Computed values

According to PBE0-D3(BJ), the gas-phase reaction SiMe3F → SiMe3 + F has a Si-F distance to the leaving ligand in the reactant of 1.615 Å, a total Wiberg-Mayer bond order to the leaving ligand of 0.65, a relaxed force constant of the bond that breaks of 473 N/m, a Bader charge on the leaving ligand in the reactant of -0.87 e and an electronic dissociation energy to unrelaxed fragments of 649 kJ/mol.
According to PBE0-D3(BJ), the gas-phase reaction SiF(OMe)3 → Si(OMe)3 + F has a Si-F distance to the leaving ligand in the reactant of 1.598 Å, a total Wiberg-Mayer bond order to the leaving ligand of 0.64, a relaxed force constant of the bond that breaks of 505 N/m, a Bader charge on the leaving ligand in the reactant of -0.86 e and an electronic dissociation energy to unrelaxed fragments of 671 kJ/mol.
At the PBE0-D3(BJ) level, the gas-phase reaction SiH2F2 → SiH2F + F shows a Si-F distance to the leaving ligand in the reactant of 1.586 Å, a total Wiberg-Mayer bond order to the leaving ligand of 0.68, a relaxed force constant of the bond that breaks of 554 N/m, a Bader charge on the leaving ligand in the reactant of -0.85 e and an electronic dissociation energy to unrelaxed fragments of 647 kJ/mol.
According to PBE0-D3(BJ), the gas-phase reaction SiF4 → SiF3 + F has a Si-F distance to the leaving ligand in the reactant of 1.561 Å, a total Wiberg-Mayer bond order to the leaving ligand of 0.70, a relaxed force constant of the bond that breaks of 631 N/m, a Bader charge on the leaving ligand in the reactant of -0.84 e and an electronic dissociation energy to unrelaxed fragments of 665 kJ/mol.